## single gas-phase pair of neutral Y and In atoms, collision: head-on, energy: CM frame, electronic state: lowest found
scalar-relativistic ωB97M-V results
remark: not checked against measurements
distance of closest approach at 1000 eV: 0.692 Å
distance of closest approach at 3000 eV: 0.4871 Å

## single gas-phase pair of neutral Si and Cu atoms, collision: head-on, energy: CM frame, electronic state: lowest found
scalar-relativistic Hartree-Fock results
remark: not checked against measurements
distance of closest approach at 1000 eV: 0.4615 Å
distance of closest approach at 3000 eV: 0.3077 Å

## an isolated pair of neutral N and Na atoms, lowest electronic state found, head-on collision, by centre-of-mass energy
scalar-relativistic PBE0 results
remark: not checked against measurements
distance of closest approach at 1 eV: 1.617 Å
distance of closest approach at 3 eV: 1.472 Å
distance of closest approach at 10 eV: 1.190 Å
distance of closest approach at 30 eV: 0.893 Å
distance of closest approach at 100 eV: 0.638 Å
distance of closest approach at 300 eV: 0.4515 Å

## an isolated pair of neutral Mo and La atoms, lowest electronic state found, head-on collision, by centre-of-mass energy
scalar-relativistic LDA results
remark: not checked against measurements
distance of closest approach at 1000 eV: 0.709 Å
distance of closest approach at 3000 eV: 0.512 Å

## an isolated pair of neutral Ne atoms, lowest electronic state found, head-on collision, by centre-of-mass energy
scalar-relativistic PBE0 results
remark: the same calculation in r2SCAN missed its lab check on noble gases' repulsion below 80 eV
distance of closest approach at 1000 eV: 0.3077 Å
distance of closest approach at 3000 eV: 0.1762 Å

## single gas-phase pair of neutral Ga and Se atoms, collision: head-on, energy: CM frame, electronic state: lowest found
scalar-relativistic ωB97M-V results
remark: not checked against measurements
distance of closest approach at 1 eV: 1.698 Å
distance of closest approach at 3 eV: 1.629 Å
distance of closest approach at 10 eV: 1.479 Å
distance of closest approach at 30 eV: 1.275 Å
distance of closest approach at 100 eV: 1.018 Å
distance of closest approach at 300 eV: 0.803 Å

## single gas-phase pair of neutral Cl and W atoms, collision: head-on, energy: CM frame, electronic state: lowest found
scalar-relativistic PBE0 results
remark: not checked against measurements
distance of closest approach at 300 eV: 0.825 Å
distance of closest approach at 1000 eV: 0.589 Å
distance of closest approach at 3000 eV: 0.4172 Å

## single gas-phase pair of neutral Li and Ca atoms, collision: head-on, energy: CM frame, electronic state: lowest found
scalar-relativistic r2SCAN results
remark: not checked against measurements
distance of closest approach at 1000 eV: 0.248 Å
distance of closest approach at 3000 eV: 0.1319 Å

## an isolated pair of neutral Cr and Ru atoms, lowest electronic state found, head-on collision, by centre-of-mass energy
scalar-relativistic CCSD(T) results
remark: not checked against measurements
distance of closest approach at 100 eV: 0.998 Å
distance of closest approach at 300 eV: 0.797 Å
distance of closest approach at 1000 eV: 0.595 Å
distance of closest approach at 3000 eV: 0.4132 Å

## single gas-phase pair of neutral Ta and Bi atoms, collision: head-on, energy: CM frame, electronic state: lowest found
scalar-relativistic r2SCAN results
remark: not checked against measurements; lacks spin-orbit coupling, which matters here
distance of closest approach at 1 eV: 2.072 Å
distance of closest approach at 3 eV: 1.992 Å
distance of closest approach at 10 eV: 1.825 Å
distance of closest approach at 30 eV: 1.592 Å
distance of closest approach at 100 eV: 1.300 Å

## single gas-phase pair of neutral Mg and Cu atoms, collision: head-on, energy: CM frame, electronic state: lowest found
scalar-relativistic Hartree-Fock results
remark: not checked against measurements
distance of closest approach at 1000 eV: 0.4403 Å
distance of closest approach at 3000 eV: 0.2909 Å

## single gas-phase pair of neutral S and Ar atoms, collision: head-on, energy: CM frame, electronic state: lowest found
scalar-relativistic MP2 results
remark: not checked against measurements
distance of closest approach at 1000 eV: 0.4397 Å